Calculated properties

We ran PBEsol on the point defect Hg(Al) (next to 12 Al) in Al4Cu2Ag [R-3m] (1 of 16 replaced) and found that its substitutional energy is 0.48 eV.
When the neutral point defect V(Y) (site 1 of 2) in AlAgY [P-6m2] (36-site supercell) is calculated with r2SCAN+SOC (remark: doubtful: a label or description may not fit the structure that was computed), the electronic DOS in a window of about ±0.4 eV centered on the Fermi energy is 0.523 states/eV per atom.